Computed values

hybrid DFT (HSE06) run on TiV3 in Cmcm (remark: doubtful: it includes the strain energy of another functional's geometry) finished: ΔH_f = 0.07 eV per atom